DFT results

Q: What does RPBE//rev-vdW-DF2 give for the dissociation of adsorbed HCOOH into adsorbed HCOO and H on Cl-precovered Ru(0001) (5.9 Cl atoms per nm²) (supercell area of 1.02 nm²)?
A: The E_TS − E_IS, with the adsorbed reactant as initial state is 0.52 eV, the E_TS − E(separately adsorbed products) is 0.93 eV and the change in apparent activation energy relative to the clean surface, both measured from the gas phase is 0.27 eV.

Q: What does optB88-vdW//rev-vdW-DF2 give for the reaction HI* → H* + I* on Mo(110) precovered with 2.3 acac per nm² (1.75 nm² cell, acac: acetylacetonate) (remark: the same calculation in rev-vdW-DF2 missed its lab check on clean surfaces' barriers; the layer has a lower arrangement that the search missed; the saddle is mainly another motion than the bond's breaking)?
A: The E_TS − E_IS, with the adsorbed reactant as initial state is 0.58 eV.

Q: What does RPBE//rev-vdW-DF2 give for the elementary step Si2H6* → SiH3SiH2* + H* on CoSi(100) (Co/Si termination, PF3 precoverage 4.3 nm⁻²) (supercell area of 1.17 nm²)?
A: The E_TS − E_IS, with the adsorbed reactant as initial state is 0.27 eV, the E_TS − E(separately adsorbed products) is 0.00 eV, the apparent activation energy relative to the gas-phase reactant is 0.30 eV and the change in apparent activation energy relative to the clean surface, both measured from the gas phase is 1.39 eV.

Task: estimate the rev-vdW-DF2 result for the SiH3CH3* → CH3* + SiH3* step on a mixed Ni/Si-terminated NiSi(111) slab carrying 1.3 co-adsorbed iPr-amd per nm² (1.54 nm² cell, iPr-amd: N,N'-diisopropylacetamidinate) (remark: this method missed its lab check on clean surfaces' barriers; an adsorbed state may be short-lived; only an estimate, as no saddle converged).
Answer: E_TS − E_IS, with the adsorbed reactant as initial state 1.23 eV